DFT results

MACE-MPA-0 (machine-learned potential) run on trigonal CoPd3Ag5Sn3 in P3m1 (remark: doubtful: the cell and its end members may not have kept one structure) finished: energy of mixing from Co4Ag5Sn3 and Pd4Ag5Sn3 in the P3m1 structure = 17.56 meV/atom